Calculated properties

DFT-r2SCAN gives GdYGe2(010) (Amm2, no. 38) (4.3 Å slab) a magnetization M of 2.11 μ_B/atom. DFT-HSE06 predicts that LaTeF(100) (P4/nmm, no. 129) (6.4 Å slab) has an electron affinity (EA) of 2.91 eV. PET-MAD-S 1.6 (machine-learned potential) gives Ge3Si2C (Imm2) a V/N of 17.7 Å^3/atom. DFT (LDA) predicts that Li4Zn4As3P (P-43m, no. 215) has a calculated largest gap near EF of 0.821 eV and a calculated gap between the highest occupied and lowest unoccupied levels of 0.821 eV. DFT-r2SCAN gives P-site Se (Se(P)) in Al4PAs2Sb (P-42m, no. 111) (1 of 8 replaced) an energy of substitution of 0.54 eV. DFT-PBE predicts that Ta3Hf3Sb2 (Pmm2, no. 25) has a D(E) averaged from about 0.4 eV below to about 0.4 eV above EF of 1.007 states/eV per atom. Experimentally, Na3Sb (hexagonal, P63/mmc) has an electron affinity of 2.5 eV (n-type). HSE06@PBE gives the (0001) surface of hexagonal Na3Sb (P63/mmc) (19.1 Å film) an electron affinity (EA) of 2.08 eV. DFT-PBEsol predicts that the (010) surface of ScInN2 (Pmmn) (6.9 Å film) has a nearest-neighbor distance averaged over all atoms of 2.234 Å, a height difference between the highest and lowest nuclei in the film of 4.612 Å and a minimum interatomic distance of 2.179 Å. PBE0 gives Ge-site Bi (Bi(Ge)) in Ge3N4 (I-43d, no. 220) (1 of 12 replaced) (remark: doubtful) a total spin magnetic moment of the cell of 0.500 μ_B and a maximum local spin moment of 0.079 μ_B. DFT-PBE gives Ni3In2Sb2 (Cm) a lowest optical-branch frequency at the BZ center (negative for an imaginary mode) of 86.64 cm-1. DFT-r2SCAN predicts that diamond cubic Si(111) (Fd-3m, no. 227) (H-passivated thin film, t = 12.6 Å) has an electron affinity (EA) of 3.74 eV. DFT-PBEsol predicts that PtPd2Ni3Si3(010) (Amm2, no. 38) (10.6 Å slab) has a D(E) averaged from about 0.2 eV below to about 0.2 eV above EF of 0.344 states/eV per atom. DFT-PBE gives BaCO3(100) (C2/m, no. 12) (10.1 Å slab) an ionisation energy of 5.22 eV. PET-MAD-S 1.6 (machine-learned potential) predicts that a neutral missing Mo atom (V(Mo)) (site 2 of 2) in MoN (P6_3/mmc, no. 194) (N-rich environment, 32 atoms per supercell) has a defect formation energy of -1.16 eV. DFT-PBE gives Ta2MoCo(110) (Fm-3m, no. 225) (6.7 Å slab) a calculated Eg of 0.00 eV. DFT-r2SCAN predicts that W2TaMo (Ama2, no. 40) has a ΔEf of 0.11 eV/atom. r2SCAN+rVV10 predicts that a two-dimensional (2D) nanosheet of 2H-WTe2 (P6_3/mmc, no. 194) (3 monolayers) has a calculated Eg (direct) of 1.135 eV. PET-OMat-S (machine-learned potential) gives CdMgZn2S2Se2 (P2, no. 3) a V/N of 24.1 Å^3/atom. PET-OMat-S+D3(BJ) (machine-learned potential) predicts that YTaBr5Cl3 (P1) has a V/N of 31.2 Å^3/atom. PBE+D3 gives CaN2(100) (I4/mmm, no. 139) (7.2 Å slab) a D(E) averaged from about 0.2 eV below to about 0.2 eV above EF of 0.475 states/eV per atom. DFT-PBE gives a neutral Ga self-interstitial (Ga(i)) in zinc-blende GaAs (32-atom supercell) a maximum displacement of a host atom from its unrelaxed position of 0.122 Å. DFT-PBE gives TiVW2N2 (Imm2, no. 44) a ΔEf of -0.63 eV/atom. MACE-MPA-0+D3(BJ) (machine-learned potential) predicts that Se-site As (As(Se)) (site 1 of 2) in gamma-InSe (1 of 14 replaced) has an energy of substitution of 1.44 eV. DFT-PBE gives Zr3TaC4 (Pm-3m) a ΔEf of -0.87 eV/atom. DFT-PBE predicts that the (100) surface of TaSiAs (P4/nmm) (3.5 Å film) has a nearest-neighbor distance averaged over all atoms of 2.485 Å, a height difference between the highest and lowest nuclei in the film of 3.215 Å and a minimum interatomic distance of 2.353 Å. DFT-PBE predicts that Ti3CN2 (P-3m1, no. 164) has a lattice parameter a of 3.023 Å, a c-axis length of 7.409 Å, a crystal density of 5.199 g/cm^3, a nearest-neighbor distance averaged over all atoms of 2.127 Å and a minimum interatomic distance of 2.122 Å. RPBE gives beta-Ga2O3(100) (12.1 Å slab) (remark: doubtful: it includes the strain energy of another functional's geometry) a specific surface energy of 0.39 J/m². r2SCAN+D3(BJ) gives Th2SiGeO8 (I-4m2, no. 119) a harmonic average of the effective mass of holes over crystal directions of 1.414 m_0, a maximum zone-centre phonon frequency ω_max of the modelled cell of 901.2 cm-1 and an energy relative to the composition-weighted average of ThSiO4 and ThGeO4 in their I41/amd forms of 4.817 meV/atom. DFT (LDA) predicts that LaYSc2O6(010) (Cm, no. 8) (5.2 Å slab) (remark: doubtful: it includes the strain energy of another functional's geometry) has a specific surface energy of 1.53 J/m². DFT-PBE predicts that ordered AlP0.5As0.5 (Cm, no. 8) (remark: doubtful) has a CBM effective mass of 0.33 m_0. DFT-PBEsol predicts that Pd4TeS7 (R3) (remark: doubtful: it includes the strain energy of another functional's geometry) has a ΔEf of -0.27 eV/atom. DFT-PBE predicts that the (100) surface of Hf2TaC3 (C2/m) (6.8 Å film) has a calculated Eg of 0.00 eV.